First-principles data

When the 16 O atoms (those within 4 Å of the defect) at an O vacancy holding one H (charge -1; as H on metal; the missing O was bonded to 4 In; nearest metals In at 1.9 Å, In at 1.9 Å, In at 2.2 Å, In at 2.7 Å and In at 3.9 Å) in amorphous In-Ga-Zn oxide (In:Ga:Zn = 4:1:1) is calculated with r2SCAN (remark: not checked against measurements; a learned potential made the glass; it may ionize in a larger cell; metals trap two of the electrons, and in HSE06 such forms are almost never as stable as charge +1; without the cell's charged background, about 0.2 eV higher per unit of positive charge), the average defect-induced change in the initial-state O 1s binding energy of the same atoms is -0.10 eV.